Computed values

crystal; case; method; remark; nuclear quadrupole coupling constant C_Q of ¹⁷O [MHz]
non-crystalline InGaZnO4; O atom (bonded to 1 In, 1 Ga and 1 Zn at 1.84 to 2.12 Å), defect-free, quenched sample 6; r2SCAN with semicore states; "such values missed their lab check; a learned potential made the glass"; 3.96